DFT results

[r2SCAN+rVV10] stepped Si(001)-(2×1) with rebonded SB steps, H-terminated except at the reaction site, reaction Si2H6(g) → Si2H5* + H* (dissociative adsorption) at two neighbouring rebonded atoms at a step's foot (bare Ge and bare Ge), 4.73 nm² cell: R(Si-Ge) in the transition-state geometry, new bond = 3.00 angstrom, R(H-Ge) in the transition-state geometry, new bond = 1.88 angstrom, R(Si-H) in the transition-state geometry, bond broken = 1.63 angstrom, lower bound on the magnitude of the imaginary frequency at the transition state = 76 cm⁻¹